Computed values

| Crystal | Space group | System | Theory | Remark | Result |
|---|---|---|---|---|---|
| InGaZnO4 quenched into the amorphous state at 3 K ps⁻¹ | - | O atom (neighbours Zn at 1.96 Å (which has 4 O), In at 2.04 Å (4 O), In at 2.13 Å (6 O), Zn at 2.15 Å (3 O); 2.62 Å from the defect) at an O vacancy (charge 0; the missing O was bonded to 1 In, 1 Ga and 2 Zn; nearest metals Zn at 1.7 Å, Ga at 1.8 Å, Zn at 2.3 Å, In at 2.4 Å and Zn at 2.9 Å) | HSE06 ΔSCF on r2SCAN geometries | not checked against measurements; a learned potential made the glass | ΔE_B(O 1s) with respect to the pristine-film O average 0.30 eV |
| non-crystalline HfO2 carrying 6.7 fluorine atoms per nm² of surface | - | O atom (in C2H3O2; bonded to C, and to Hf of the surface; one of 2 alike) of reacted acetic acid (split into C2H3O2 (on Hf) and H (on O)), adsorbed at a surface density of 0.84 × 10¹⁴ per cm² | HSE06 ΔSCF on r2SCAN+rVV10 geometries | not checked against measurements; one small patch, and a learned potential made the glass; the surface is metastable, as it has a lower form; other products may be lower | O 1s BE shift (reference: O attached to C in AcOH vapor) -0.33 eV |
| beta-gallium sesquioxide | #12 | complex formed by a carbon-for-oxygen substitution and a carbon-for-oxygen substitution, charge -2, on the O site with 3 Ga at 1.84 to 1.94 Å, atom: O with 4 Ga at 1.89 to 2.28 Å, 2.8 Å from the defect | PBEsol ΔSCF on r2SCAN geometries | such values missed their lab check | oxygen 1s core-electron binding energy minus its value at the same site in the defect-free lattice -1.22 eV; O 1s core-level shift with respect to the site-averaged pristine bulk value -1.11 eV |
| amorphous Al2O3 capped with amorphous HfO2 | - | O atom (bonded to 3 Hf at 2.03 to 2.19 Å; 4.9 Å from the defect's centre; 4.1 Å into the amorphous HfO2 from the interface) at an O vacancy (charge 0; 0.3 Å into the amorphous Al2O3 from the interface) in a stack | PBEsol ΔSCF on HSE06 geometries | atoms' shifts narrowly missed their lab check; one small model of the interface | O 1s binding energy shift relative to the average inside the defect-free amorphous HfO2 -0.39 eV; O 1s initial-state shift with respect to the average binding energy in the interior of the amorphous HfO2 without the defect -0.36 eV; screening contribution to the O 1s binding-energy shift with respect to the average inside the a-HfO2 without the defect -0.03 eV |
| HfZrO4 | Pc | vacancy of Hf next to interstitial H, polar orthorhombic phase, Hf and Zr in alternate (001) planes, charge -3, atom: O with 1 H at 0.97 Å, 1 Hf at 2.14 Å and 1 Zr at 2.18 Å, 1.0 Å from the defect | PBEsol ΔSCF on r2SCAN geometries | such values missed their lab check | oxygen 1s core-electron binding energy minus its value at the same site in the defect-free lattice 0.88 eV; O 1s core-level shift with respect to the site-averaged pristine bulk value 0.65 eV |
| 4H-carborundum | - | complex formed by an oxygen-for-carbon substitution and oxygen in an interstitial position, 4H polytype, charge +2, on the C site with 4 Si at 1.88 to 1.90 Å, atom: O with 3 Si at 1.80 to 1.83 Å and 1 O at 2.24 Å, part of the defect | r2SCAN ΔSCF | such values missed their lab check | O 1s core-level binding energy shift relative to substitutional O on the C site in charge state +2 -0.17 eV; initial-state component of the O 1s XPS chemical shift, referenced to oxygen substituting for carbon in the +2 charge state -0.76 eV; final-state contribution to the O 1s core-level shift relative to O on the C site in charge state +2 0.59 eV |
| (2×1)-reconstructed Si(100) surface with one Si–OH and one Si–H per dimer, all Si–OH on the same side of the row | - | O atom (in CH2O2; bonded to C, and to Si of the surface) of reacted HCOOH (inserted into a surface Si-Si bond), adsorbed at a surface density of 0.85 × 10¹⁴ per cm² | HSE06 ΔSCF on r2SCAN+rVV10 geometries | not checked against measurements; other products may be lower | O 1s BE shift (reference: O attached to C in HCOOH vapor) -2.65 eV |
| amorphous In-Ga oxide (In:Ga = 1:1) | - | O atom (of a hydroxyl; neighbours Ga at 1.94 Å (which has 4 O), In at 2.15 Å (5 O); H at 0.970 Å; 0.97 Å from the defect) at interstitial H (charge -1; as a hydroxyl; nearest metals Ga at 2.4 Å, In at 2.6 Å, Ga at 2.9 Å, Ga at 3.0 Å and Ga at 3.1 Å) | LAK ΔSCF on r2SCAN geometries | a learned potential made the glass; metals trap two of the electrons, and in HSE06 such forms are almost never as stable as charge +1; includes a lasting rearrangement of the glass; without the cell's charged background, about 0.2 eV higher per unit of positive charge | ΔE_B(O 1s) with respect to the pristine-film O average 1.60 eV |
| bare Ru(0001) | - | O atom (in CO; bonded to C) of reacted CoCp(CO)2 (split into C6H5CoO (on Ru) and CO (on Ru)), coverage 0.99 per nm² | r2SCAN ΔSCF on r2SCAN+rVV10 geometries | not checked against measurements; other products may be lower | core-level O 1s binding-energy shift (relative to O bonded to C in gaseous CoCp(CO)2, after adding the adsorbate-free surface's work function) -2.16 eV; initial-state part of the O 1s shift (relative to O bonded to C in gaseous CoCp(CO)2, after adding the adsorbate-free surface's work function) 0.39 eV; final-state (screening) part of the O 1s shift (relative to O bonded to C in gaseous CoCp(CO)2, after adding the adsorbate-free surface's work function) -2.55 eV |
| HfO2 on (001) Si with a nitrided SiO2 IL | - | O atom (bonded to 2 Si at 1.62 to 1.72 Å with an angle of 151°; 1.7 Å from the defect's centre; 0.2 Å into the amorphous SiO2 from the Si/SiO2 interface at the channel's upper face) at a Si dangling bond (backed by two Si and one O) (charge -1; at the Si/SiO2 interface at the channel's upper face) in a stack | HSE06 ΔSCF | atoms' shifts narrowly missed their lab check; one small model of the interface | O 1s chemical shift relative to the same atom in the absence of the defect -1.07 eV |
| Si4O5N2 layer on the (001) surface of silicon | - | O atom (bonded to 3 Si at 1.77 to 1.80 Å; 0.2 Å from the defect's centre; 3.6 Å into the amorphous Si4O5N2 from the interface) at an N vacancy (charge +1; 3.7 Å into the amorphous Si4O5N2 from the interface) in a stack | PBEsol ΔSCF on HSE06 geometries | atoms' shifts narrowly missed their lab check; one small model of the interface; atoms move off their sites | O 1s binding energy shift relative to the average inside the defect-free amorphous Si4O5N2 2.61 eV; O 1s initial-state shift with respect to the average binding energy in the interior of the amorphous Si4O5N2 without the defect 3.02 eV; screening contribution to the O 1s binding-energy shift with respect to the average inside the a-Si4O5N2 without the defect -0.41 eV |
| a-InGaZnO (In:Ga:Zn = 1:1:2) | - | O atom (of a hydroxyl; neighbours Zn at 1.95 Å (which has 4 O), Ga at 2.04 Å (5 O), In at 2.62 Å (4 O); H at 0.981 Å; 0.98 Å from the defect) at interstitial H (charge -1; as a hydroxyl; nearest metals Zn at 2.4 Å, Ga at 2.6 Å, Ga at 2.7 Å, Zn at 3.0 Å and Ga at 3.0 Å) | HSE06 ΔSCF on r2SCAN geometries | a learned potential made the glass; metals trap two of the electrons, and in HSE06 such forms are almost never as stable as charge +1; without the cell's charged background, about 0.2 eV higher per unit of positive charge | ΔE_B(O 1s) with respect to the pristine-film O average 1.15 eV |
| orthorhombic Hf0.5Zr0.5O2 slab between the (111) surfaces of two TiN electrodes, with a further 5.6 O atoms per square nanometre | - | O atom (bonded to 1 Ti at 1.92 Å and 2 Zr at 2.01 to 2.07 Å; 1.9 Å into the orthorhombic Hf0.5Zr0.5O2 from the electrode's outer plane that the polarization points away from) in a stack | LAK ΔSCF on r2SCAN geometries | atoms' shifts narrowly missed their lab check; one small model of the interface; the oxide has a head-to-head domain wall; the shift's zero is unsure by a few tenths of an eV | O 1s XPS chemical shift referenced to the mean line of atoms 3 to 5.5 Å from the metal in orthorhombic Hf0.5Zr0.5O2 -1.47 eV |
| SiO2/Si(001) (model 3) | - | O atom (bonded to 2 Si at 1.63 to 1.65 Å with an angle of 133°; 3.0 Å from the defect's centre; 1.4 Å into the amorphous SiO2 from the interface) at a Si dangling bond (backed by three Si, a centre of the Pb family) with P in place of the Si (charge 0; 0.8 Å into the Si from the interface) in a stack | PBEsol ΔSCF on HSE06 geometries | atoms' shifts narrowly missed their lab check; one small model of the interface | O 1s chemical shift relative to the same atom in the absence of the defect 0.04 eV; ΔE_B^initial(O 1s) vs. the same atom without the defect 0.04 eV; ΔE_B^final(O 1s), screening term only, vs. the same atom without the defect 0.00 eV |
| CoSi2(111) (bare, Si-Co-Si termination) | - | O atom (bonded to C) of intact adsorbed CO, adsorbed at a surface density of 0.91 × 10¹⁴ per cm² | RPBE ΔSCF on r2SCAN+rVV10 geometries | not checked against measurements | chemical shift of the oxygen 1s binding energy relative to oxygen bonded to carbon in CO vapour, corrected by adding the work function of the adsorbate-free surface -5.56 eV |
| a-GaZnO (Ga:Zn = 2:1) | - | O atom (neighbours Ga at 1.90 Å (which has 4 O), Ga at 1.94 Å (3 O), Zn at 1.97 Å (4 O), Zn at 2.12 Å (4 O); 2.9 Å from the defect) at interstitial H (charge -1; as H on metal; nearest metals Ga at 1.6 Å, Ga at 1.9 Å, Ga at 2.6 Å, Zn at 2.7 Å and Zn at 3.2 Å) | LAK ΔSCF on r2SCAN geometries | not checked against measurements; a learned potential made the glass; usually not the lowest form at this charge; without the cell's charged background, about 0.2 eV higher per unit of positive charge | ΔE_B(O 1s) with respect to the pristine-film O average 0.33 eV |
| Al2O3 on GaN(0001) | - | O atom (bonded to 3 Al at 1.76 to 1.87 Å; 1.9 Å from the defect's centre; 3.9 Å into the amorphous Al2O3 from the interface at the Ga face (0001) of GaN) at an O vacancy (charge 0; 2.7 Å into the amorphous Al2O3 from the interface at the Ga face (0001) of GaN) in a stack | PBEsol ΔSCF on HSE06 geometries | atoms' shifts narrowly missed their lab check; one small model of the interface; the glass has partly ordered | O 1s binding energy shift relative to the average inside the defect-free amorphous Al2O3 0.04 eV; O 1s initial-state shift with respect to the average binding energy in the interior of the amorphous Al2O3 without the defect 0.38 eV; screening contribution to the O 1s binding-energy shift with respect to the average inside the a-Al2O3 without the defect -0.34 eV |
| SiO2/Si0.75Ge0.25(001) strained to Si | - | O atom (bonded to 2 Si at 1.62 Å with an angle of 148°; 2.4 Å from the defect's centre; 5.5 Å into the amorphous SiO2 from the interface) at an O vacancy (charge 0; 4.5 Å into the amorphous SiO2 from the interface) in a stack | HSE06 ΔSCF | atoms' shifts narrowly missed their lab check; one small model of the interface; the alloy is an ordered stand-in | O 1s chemical shift relative to the same atom in the absence of the defect -0.11 eV |
| amorphous La2O3 on amorphous SiO2 | - | O atom (bonded to 3 La at 2.28 to 2.31 Å; 5.7 Å into the amorphous La2O3 from the interface) in a stack | PBEsol ΔSCF on HSE06 geometries | atoms' shifts narrowly missed their lab check; one small model of the interface | O 1s binding energy shift relative to the average inside the amorphous La2O3 -0.32 eV; ΔE_B(O 1s, initial state) relative to the amorphous La2O3 interior mean -0.40 eV; final-state (relaxation) component of the O 1s chemical shift referenced to the mean peak position inside the amorphous La2O3 0.08 eV |
| Al2O3 on In-terminated InAs(001) | - | O atom (bonded to 3 Al at 1.76 to 2.08 Å; 5.2 Å into the amorphous Al2O3 from the interface) in a stack | r2SCAN ΔSCF on HSE06 geometries | atoms' shifts narrowly missed their lab check; one small model of the interface | O 1s binding energy shift relative to the average inside the amorphous Al2O3 -0.82 eV |
| SiO2 on diamond(111) | - | O atom (bonded to 2 Si at 1.62 Å with an angle of 169°; 5.1 Å into the amorphous SiO2 from the interface) in a stack | PBEsol ΔSCF on HSE06 geometries | atoms' shifts narrowly missed their lab check; one small model of the interface | O 1s binding energy shift relative to the average inside the amorphous SiO2 0.13 eV; ΔE_B(O 1s, initial state) relative to the amorphous SiO2 interior mean 0.16 eV; final-state (relaxation) component of the O 1s chemical shift referenced to the mean peak position inside the amorphous SiO2 -0.03 eV |
| a-InZnO (In:Zn = 5:1) | - | O atom (of a hydroxyl; neighbours In at 2.27 Å (which has 5 O), In at 2.39 Å (6 O), In at 2.43 Å (6 O); H at 0.976 Å; 0.98 Å from the defect) at interstitial H (charge +1; as a hydroxyl; nearest metals In at 2.4 Å, In at 2.5 Å, In at 2.6 Å, In at 2.8 Å and In at 3.3 Å) | LAK ΔSCF on r2SCAN geometries | a learned potential made the glass; without the cell's charged background, about 0.2 eV higher per unit of positive charge | ΔE_B(O 1s) with respect to the pristine-film O average 1.44 eV |
| clean Rh(111) surface | - | O atom (bonded to C, and to Rh of the surface) of intact adsorbed acetic acid, adsorbed at a surface density of 1.01 × 10¹⁴ per cm² | RPBE ΔSCF on r2SCAN+rVV10 geometries | not checked against measurements | chemical shift of the oxygen 1s binding energy relative to oxygen bonded to carbon in AcOH vapour, corrected by adding the work function of the adsorbate-free surface -1.07 eV |
| a-InGaZnO (In:Ga:Zn = 3:2:1) | - | O atom (of a hydroxyl; neighbours In at 2.09 Å (which has 5 O), In at 2.19 Å (6 O); H at 0.985 Å; 0.98 Å from the defect) at interstitial H (charge +1; as a hydroxyl; nearest metals In at 2.5 Å, In at 2.7 Å, In at 2.7 Å, In at 2.9 Å and Ga at 2.9 Å) | LAK ΔSCF on r2SCAN geometries | a learned potential made the glass; without the cell's charged background, about 0.2 eV higher per unit of positive charge | ΔE_B(O 1s) with respect to the pristine-film O average 1.44 eV |
| non-crystalline SiO2 carrying 4.1 Si-CH3 terminations per nm² of surface | - | O atom (in a molecule with no bond to the surface; bonded to H and S; donating an H bond to O) of intact adsorbed MeSO3H, adsorbed at a surface density of 0.69 × 10¹⁴ per cm² | r2SCAN ΔSCF on r2SCAN+rVV10 geometries | not checked against measurements; one small patch, and a learned potential made the glass | core-level O 1s binding-energy shift (relative to O bonded to H and S in gaseous MeSO3H) -2.01 eV; initial-state part of the O 1s shift (relative to O bonded to H and S in gaseous MeSO3H) -0.89 eV; final-state (screening) part of the O 1s shift (relative to O bonded to H and S in gaseous MeSO3H) -1.12 eV |